Simulation summary

| Crystal | Space group | Method | Result |
|---|---|---|---|
| ThSbS | P4/nmm | SevenNet-0 (machine-learned potential) | G_Hill 27.56 GPa; Hill-averaged Young's modulus 74.80 GPa; elastic stiffness coefficient c11 125.9 GPa; elastic stiffness coefficient c12 97.90 GPa; elastic stiffness coefficient c13 51.67 GPa; elastic stiffness coefficient c33 135.1 GPa |
| Ruddlesden-Popper Ba2ZrO4 | I4/mmm | CHGNet 0.3.0 (machine-learned potential) | G_Hill 44.22 GPa; Hill-averaged Young's modulus 115.6 GPa; elastic stiffness coefficient c11 192.5 GPa; elastic stiffness coefficient c12 52.09 GPa; elastic stiffness coefficient c13 63.78 GPa; elastic stiffness coefficient c33 157.8 GPa |
| trigonal Hg4CdS5 | P3m1 | Stillinger-Weber (force field) | G_Hill 27.21 GPa; Hill-averaged Young's modulus 71.91 GPa; elastic stiffness coefficient c11 105.4 GPa; elastic stiffness coefficient c12 49.70 GPa; elastic stiffness coefficient c13 45.52 GPa; elastic stiffness coefficient c33 110.7 GPa |
| triclinic In3As2Sb | P1 | PET-OMat-S+D3(BJ) (machine-learned potential) | G_Hill 21.97 GPa; Hill-averaged Young's modulus 57.39 GPa; VRH Poisson's ratio 0.306; Vickers hardness (empirical model) 3.318 GPa; vL (polycrystal) 3.760 km/s; vt (polycrystal) 1.988 km/s |